evGW0@PBEsol run on ScSiO in #166 finished: computed VBM–CBM gap = 1.1 eV